First-principles data

With r²SCAN, we obtain for AuNi<sub>2</sub>La<sub>2</sub> (Cmmm) ((001) in-plane biaxial strain of -2.4%, no out-of-plane cell relaxation) a density of states within about 0.2 eV of the Fermi energy of 0.727 states/eV per atom, an energy relative to the unstrained structure of 15.32 meV/atom and a half-trace of the in-plane stress tensor (compression negative) of -4.981 GPa. With BEEF-vdW, we obtain for V3NiS6 (R-3) (remark: doubtful) a density of states within about 0.2 eV of the Fermi energy of 0.782 states/eV per atom, a degree of spin polarisation around E<sub>F</sub> of 92.52 % and a maximum site-projected spin moment of 1.351 μ_B. Calculations on A15 PdV<sub>3</sub> (uniaxial ε_[111] = +1.5%, ε<sub>⊥</sub> = 0) with r2SCAN+D3(BJ)+SOC yield a density of states within about 0.2 eV of the Fermi energy of 1.492 states/eV per atom, an energy relative to the unstrained structure of 2.890 meV/atom and a σ (uniaxial, tension positive) of 4.548 GPa. Calculations on Au<sub>7</sub>Ge (Fm-3m) with GGA-PBEsol (remark: doubtful) yield a density of states within about 0.2 eV of the Fermi energy of 0.316 states/eV per atom. Calculations on AgCo<sub>4</sub>Ru<sub>2</sub> (R3m) (constrained to the Ru<sub>2</sub>Co<sub>4</sub>Cu lattice) with GGA-PBEsol yield a density of states within about 0.2 eV of the Fermi energy of 1.264 states/eV per atom, a degree of spin polarisation around E<sub>F</sub> of -23.02 % and a maximum site-projected spin moment of 1.585 μ_B. Calculations on Rh2Co3 (Fmmm) (at 5 GPa) with r²SCAN yield a density of states within about 0.2 eV of the Fermi energy of 1.093 states/eV per atom, a degree of spin polarisation around E<sub>F</sub> of -49.37 % and a maximum site-projected spin moment of 2.045 μ_B. With N12, we obtain for Mg<sub>6</sub>ScY (P4/mmm) a density of states within about 0.2 eV of the Fermi energy of 0.930 states/eV per atom. With GGA-PBEsol, we obtain for PtTi<sub>2</sub>Hf (Ama2) a density of states within about 0.2 eV of the Fermi energy of 1.205 states/eV per atom. With HSE06, we obtain for PtRh<sub>5</sub> (P-62m) a density of states within about 0.2 eV of the Fermi energy of 1.470 states/eV per atom. Calculations on CdIr<sub>7</sub> (Fm-3m) with r²SCAN (remark: doubtful) yield a density of states within about 0.2 eV of the Fermi energy of 0.722 states/eV per atom. With HSE12, we obtain for Ru<sub>3</sub>Ir (Pm-3m) a density of states within about 0.2 eV of the Fermi energy of 0.548 states/eV per atom and a ⟨v<sub>F</sub>⟩ of 9.983 10⁵ m/s. With revTPSS, we obtain for SnHf<sub>2</sub>S<sub>4</sub>Te<sub>2</sub> (P3m1) (-1.6% equibiaxial strain in (0001)) a density of states within about 0.2 eV of the Fermi energy of 0.274 states/eV per atom. Calculations on L12 Cu<sub>3</sub>Ag (Pm-3m) with r²SCAN yield a density of states within about 0.2 eV of the Fermi energy of 0.297 states/eV per atom, a G<sub>VRH</sub> of 46.28 GPa, a Young's modulus (Voigt–Reuss–Hill average) of 125.2 GPa, an elastic stiffness coefficient c<sub>11</sub> of 173.7 GPa, an elastic stiffness coefficient c<sub>12</sub> of 125.3 GPa and an elastic stiffness coefficient c<sub>44</sub> of 71.36 GPa. With r²SCAN, we obtain for NbMg<sub>2</sub>O<sub>3</sub> (P-3m1) (constrained to the Mg<sub>2</sub>VO<sub>3</sub> lattice) a density of states within about 0.2 eV of the Fermi energy of 0.152 states/eV per atom. Calculations on AlIrCa<sub>2</sub>O<sub>6</sub> (C2/m) with r2SCAN+rVV10 yield a density of states within about 0.2 eV of the Fermi energy of 0.311 states/eV per atom, a degree of spin polarisation around E<sub>F</sub> of -92.61 % and a maximum site-projected spin moment of 1.085 μ_B. With OFR2, we obtain for Hf<sub>2</sub>SiGe<sub>3</sub> (C2) a density of states within about 0.2 eV of the Fermi energy of 0.320 states/eV per atom. Calculations on Cu2SnSTe2 (P3m1) with r²SCAN (remark: doubtful) yield a density of states within about 0.2 eV of the Fermi energy of 0.637 states/eV per atom. Calculations on SrAuSi2 (Cmcm) with LDA yield a density of states within about 0.2 eV of the Fermi energy of 0.374 states/eV per atom. With LDA, we obtain for Bi<sub>2</sub>SnCd (Fm-3m) a density of states within about 0.2 eV of the Fermi energy of 0.575 states/eV per atom and a ⟨v<sub>F</sub>⟩ of 8.650 10⁵ m/s. With HSE06, we obtain for Ti6Bi2O (C2/m) a density of states within about 0.2 eV of the Fermi energy of 0.533 states/eV per atom. Calculations on Ta5Ru (Cmmm) with GGA-PBEsol yield a density of states within about 0.2 eV of the Fermi energy of 0.751 states/eV per atom. Calculations on Ga<sub>3</sub>InCo<sub>2</sub>Y<sub>4</sub> (Cm) (uniaxial ε_[010] = +3%, ε<sub>⊥</sub> = 0) with GGA-PBEsol yield a density of states within about 0.2 eV of the Fermi energy of 0.793 states/eV per atom, an energy relative to the unstrained structure of 5.409 meV/atom and a σ (uniaxial, tension positive) of 2.715 GPa. With vdW-DF, we obtain for Y<sub>3</sub>Se<sub>2</sub>S<sub>2</sub> (C2/m) a density of states within about 0.2 eV of the Fermi energy of 0.359 states/eV per atom. With r²SCAN, we obtain for InTi<sub>2</sub>Si (P4/mmm) (constrained to the Ti<sub>2</sub>InGa lattice) a density of states within about 0.2 eV of the Fermi energy of 0.517 states/eV per atom, a ⟨v<sub>F</sub>⟩ of 3.547 10⁵ m/s, a G<sub>VRH</sub> of 42.98 GPa, a Young's modulus (Voigt–Reuss–Hill average) of 113.1 GPa, an elastic stiffness coefficient c<sub>11</sub> of 202.1 GPa and an elastic stiffness coefficient c<sub>12</sub> of 51.29 GPa. With HSE06, we obtain for Zn<sub>4</sub>GeTeSe<sub>4</sub> (I4/m) a density of states within about 0.2 eV of the Fermi energy of 0.116 states/eV per atom. Calculations on NiPd<sub>4</sub>Co<sub>3</sub> (Pmm2) (under uniaxial strain of +0.5% in the [010] direction) with GGA-PBEsol yield a density of states within about 0.2 eV of the Fermi energy of 1.180 states/eV per atom, a degree of spin polarisation around E<sub>F</sub> of -76.91 %, a maximum site-projected spin moment of 1.994 μ_B, an energy relative to the unstrained structure of 0.296 meV/atom and a σ (uniaxial, tension positive) of 1.366 GPa. Calculations on In<sub>2</sub>CoFe<sub>4</sub> (R-3m) with PBEsol+SOC yield a density of states within about 0.2 eV of the Fermi energy of 0.662 states/eV per atom, a maximum site-projected spin moment of 2.421 μ_B and a highest atom-resolved orbital moment m<sub>L</sub> in absolute value of 0.059 μ_B. With r2SCAN-L, we obtain for Mg3Y4Ga (P4/mmm) a density of states within about 0.2 eV of the Fermi energy of 0.937 states/eV per atom. With GGA-PBEsol, we obtain for InCo<sub>2</sub>Y (P6<sub>3</sub>/mmc) a density of states within about 0.2 eV of the Fermi energy of 1.161 states/eV per atom, a degree of spin polarisation around E<sub>F</sub> of -45.97 % and a maximum site-projected spin moment of 1.000 μ_B. With LDA+SOC, we obtain for SnPt<sub>6</sub>Ti (P4/mmm) a density of states within about 0.2 eV of the Fermi energy of 0.317 states/eV per atom. Calculations on Al<sub>4</sub>Co<sub>5</sub>Ge (P4/mmm) with MS-B86bl yield a density of states within about 0.2 eV of the Fermi energy of 0.342 states/eV per atom, a degree of spin polarisation around E<sub>F</sub> of 44.66 % and a maximum site-projected spin moment of 0.738 μ_B. With r²SCAN, we obtain for Ir<sub>8</sub>Mo (I4/mmm) a density of states within about 0.2 eV of the Fermi energy of 0.732 states/eV per atom.